{"formula": "NdOCl (001) [P4/nmm] on top of Si (110) [Fd-3m], lattice match 2", "xc": "r2SCAN+rVV10 with HSE06 band edges", "remark": "4f levels left out", "VBO (film − the substrate) [eV]": -2.68, "CBO (film − the substrate) [eV]": 2.15}
{"formula": "La2O2Te (102) [I4/mmm] on top of Cs2S3 (010) [Cmc21], lattice match 2", "xc": "r2SCAN+rVV10 with HSE06 band edges", "VBO (film − the substrate) [eV]": 1.15, "CBO (film − the substrate) [eV]": 1.35}
{"formula": "Cmcm DyCl3(010) on I4/mmm Sr4P2O(101)", "xc": "r2SCAN+rVV10 with HSE06 band edges", "remark": "4f levels left out", "VBO (film − the substrate) [eV]": -3.77, "CBO (film − the substrate) [eV]": -0.889}
{"formula": "P4/nmm Bi2OS2(001) on Fm-3m SrO(100)", "xc": "r2SCAN+rVV10 with HSE06 band edges", "VBO (film − the substrate) [eV]": -0.0781, "CBO (film − the substrate) [eV]": -3.91}
{"formula": "NaBr (100) [Fm-3m] on top of BiOF (001) [P4/nmm]", "xc": "r2SCAN+rVV10 with HSE06 band edges", "VBO (film − the substrate) [eV]": 0.843, "CBO (film − the substrate) [eV]": 1.98}
{"formula": "ZrS2 (0001) [P-3m1] on top of AlP (110) [F-43m]", "xc": "r2SCAN+rVV10 with HSE06 band edges", "VBO (film − the substrate) [eV]": -0.462, "CBO (film − the substrate) [eV]": -1.06}
{"formula": "Fm-3m HfO2(111) on R-3m Sr3P2O8(0001)", "xc": "r2SCAN+rVV10 with HSE06 band edges", "VBO (film − the substrate) [eV]": -2.09, "CBO (film − the substrate) [eV]": -4.19}
{"formula": "Na2Te (110) [Fm-3m] on top of Cu2O (110) [Pn-3m], lattice match 2", "xc": "r2SCAN+rVV10 with HSE06 band edges", "VBO (film − the substrate) [eV]": -0.732, "CBO (film − the substrate) [eV]": 0.0352}